Simulation summary

YSc5 [R32] by r2SCAN meta-GGA → D(EF) 0.84 per eV per atom
Cs5PtSb2 [R-3m, #166] by r2SCAN+rVV10 → D(EF) 0.56 per eV per atom
V5Mo5Cr2 [C2/m, #12] by r2SCAN meta-GGA → D(EF) 0.64 per eV per atom
Ca2AgAu4Al3 [P-4m2] by r2SCAN meta-GGA → D(EF) 0.41 per eV per atom
MgPd2Ag [P4/mmm] by r2SCAN meta-GGA → D(EF) 0.26 per eV per atom
CaZr2Ni9 [R-3m, #166] by r2SCAN meta-GGA → D(EF) 0.86 per eV per atom
Sr3Pd2Al3 [Pnma, #62] by r2SCAN meta-GGA → D(EF) 0.67 per eV per atom
La2MgIr4Sb3 [P-4m2] by r2SCAN meta-GGA → D(EF) 0.41 per eV per atom
Ca2MgGa6 [P-3m1] by r2SCAN meta-GGA → D(EF) 0.32 per eV per atom
Pd4CuIn [C2/m] by r2SCAN meta-GGA → D(EF) 0.35 per eV per atom
NaYbSe2 [R-3m, #166] by r2SCAN meta-GGA → D(EF) 0.75 per eV per atom
Ba6AsTe2Br3 [C2/m, #12] by r2SCAN+rVV10 → D(EF) 0.36 per eV per atom
SrAg2Zn10 [Fmmm, #69] by r2SCAN meta-GGA → D(EF) 0.37 per eV per atom
Ca2FePdO6 [P2_1/c, #14] by r2SCAN+U → D(EF) 0.52 per eV per atom
Heusler TiMnCo2 [Fm-3m, #225] by r2SCAN meta-GGA → D(EF) 0.36 per eV per atom
YScIr4 [F-43m, #216] by r2SCAN meta-GGA → D(EF) 0.59 per eV per atom